DFT results

1. Sr3AsCl3 [No. 221]: r²SCAN+rVV10 distance between the nearest strontium and arsenic atoms 3.03 Å, distance between the nearest strontium and chlorine atoms 3.03 Å
2. Rb2Hf3OF12 [R-3m]: r²SCAN distance between the nearest hafnium and fluorine atoms 1.98 Å, distance between the nearest hafnium and oxygen atoms 2.06 Å, distance between the nearest rubidium and fluorine atoms 2.70 Å
3. SrPbHgO2Cl2 [No. 8]: r²SCAN distance between the nearest mercury and oxygen atoms 2.00 Å, distance between the nearest lead and oxygen atoms 2.32 Å, distance between the nearest strontium and oxygen atoms 2.48 Å, distance between the nearest strontium and chlorine atoms 3.06 Å, distance between the nearest mercury and chlorine atoms 3.08 Å
4. Rh2GaB2 [No. 139]: r²SCAN B–B nearest-neighbor distance 2.13 Å, distance between the nearest rhodium and boron atoms 2.15 Å, distance between the nearest rhodium and gallium atoms 2.61 Å
5. YScPt2Ga2 [P-3m1]: r²SCAN distance between the nearest platinum and gallium atoms 2.54 Å, distance between the nearest scandium and gallium atoms 2.91 Å, distance between the nearest yttrium and platinum atoms 3.15 Å
6. LaRh4O8 [No. 166]: r²SCAN distance between the nearest rhodium and oxygen atoms 2.00 Å, distance between the nearest lanthanum and oxygen atoms 2.46 Å
7. NaAgGa2O4 [I-4]: r²SCAN distance between the nearest gallium and oxygen atoms 1.84 Å, distance between the nearest sodium and oxygen atoms 2.33 Å, distance between the nearest silver and oxygen atoms 2.37 Å
8. Fe3Ni2Rh2 [C2/m]: r²SCAN distance between the nearest iron and rhodium atoms 2.52 Å, Ni–Ni nearest-neighbor distance 2.53 Å, Fe–Fe nearest-neighbor distance 2.54 Å
9. Nb4CoPt3 [No. 25]: r²SCAN distance between the nearest niobium and cobalt atoms 2.71 Å, distance between the nearest niobium and platinum atoms 2.71 Å, Nb–Nb nearest-neighbor distance 2.78 Å, Pt–Pt nearest-neighbor distance 2.78 Å
10. LaAu6Al [P4/mmm]: r²SCAN distance between the nearest gold and aluminum atoms 2.59 Å, Au–Au nearest-neighbor distance 2.67 Å, distance between the nearest lanthanum and gold atoms 3.21 Å
11. Rb3UNp3Se8 [No. 166]: r²SCAN+rVV10 distance between the nearest uranium and selenium atoms 2.89 Å, distance between the nearest neptunium and selenium atoms 2.92 Å, distance between the nearest rubidium and selenium atoms 3.43 Å
12. Fr2ZnF6 [No. 225]: r²SCAN distance between the nearest zinc and fluorine atoms 1.88 Å, distance between the nearest francium and fluorine atoms 3.27 Å
13. Na2Pb3S4 [No. 12]: r²SCAN+rVV10 distance between the nearest lead and sulfur atoms 2.69 Å, distance between the nearest sodium and sulfur atoms 2.72 Å
14. La3Cu2 [No. 127]: r²SCAN Cu–Cu nearest-neighbor distance 2.72 Å, distance between the nearest lanthanum and copper atoms 3.06 Å
15. RbLi2Sb [No. 59]: r²SCAN+rVV10 distance between the nearest lithium and antimony atoms 2.80 Å, distance between the nearest rubidium and lithium atoms 3.52 Å
16. Sr3Zn2Al9 [Immm]: r²SCAN distance between the nearest zinc and aluminum atoms 2.62 Å, Al–Al nearest-neighbor distance 2.70 Å, distance between the nearest strontium and zinc atoms 3.27 Å, distance between the nearest strontium and aluminum atoms 3.28 Å
17. Ba2Ir2Sn2N [C2/m]: r²SCAN distance between the nearest iridium and nitrogen atoms 1.84 Å, distance between the nearest iridium and tin atoms 2.65 Å, distance between the nearest barium and nitrogen atoms 3.00 Å
18. La6CBi2 [No. 225]: r²SCAN+rVV10 distance between the nearest lanthanum and carbon atoms 2.53 Å, distance between the nearest lanthanum and bismuth atoms 3.62 Å
19. ZnIn2S4 [No. 121]: r²SCAN distance between the nearest zinc and sulfur atoms 2.34 Å, distance between the nearest indium and sulfur atoms 2.48 Å
20. Li3HfV2Se6 [No. 12]: r²SCAN distance between the nearest vanadium and selenium atoms 2.60 Å, distance between the nearest hafnium and selenium atoms 2.65 Å, distance between the nearest lithium and selenium atoms 2.71 Å
21. Y6AuTe2 [No. 189]: r²SCAN+rVV10 distance between the nearest yttrium and gold atoms 2.91 Å, distance between the nearest yttrium and tellurium atoms 3.21 Å
22. WMn2B [No. 63]: r²SCAN distance between the nearest manganese and boron atoms 2.14 Å, distance between the nearest tungsten and boron atoms 2.36 Å
23. LaICl2 [No. 11]: r²SCAN+rVV10 distance between the nearest lanthanum and chlorine atoms 2.94 Å, distance between the nearest lanthanum and iodine atoms 3.32 Å
24. V2CoNi9 [No. 123]: r²SCAN distance between the nearest vanadium and nickel atoms 2.41 Å, Ni–Ni nearest-neighbor distance 2.46 Å, distance between the nearest cobalt and nickel atoms 2.49 Å